{"formula": "tetragonal Sc2MgNi3", "sg": "P4/mmm", "xc": "DFT (r2SCAN)", "width of the hyperbolic region [eV]": 0.00, "mean interband ε″ (800–2500 nm)": 20}